First-principles data

- Ga2AlN2P [Imm2], -0.5% biaxial strain in the (010) plane: B1WC calculated minimum direct band gap 1.264 eV, 50th-percentile optical transition energy 7.052 eV
- Na2AgTlF6 [R3]: vdW-DF3-opt1 (remark: doubtful: it includes the strain energy of another functional's geometry) E_form -2.13 eV per atom